Simulation summary

compound	system	method	remark	result
a Si dangling bond (backed by three Si) with P in place of the Si near the interface of SiO2 on Si0.75Ge0.25(001) strained to Si	0.8 Å into the Si0.75Ge0.25 from interface 2	HSE06	one site in one model; not checked against measurements	passivation reaction energy (negative if exothermic) exchanging atoms with black P and Si (Fermi level at mid-gap of Si0.75Ge0.25) -1.30 eV
a Si dangling bond (backed by two O and one Si) with P in place of the Si near the interface of SiO2 on Si(111)	1.4 Å into the amorphous SiO2 from interface 1	HISS	one site in one model; not checked against measurements	passivation reaction energy (negative if exothermic) exchanging atoms with black P and Si (Fermi level at mid-gap of Si) 0.72 eV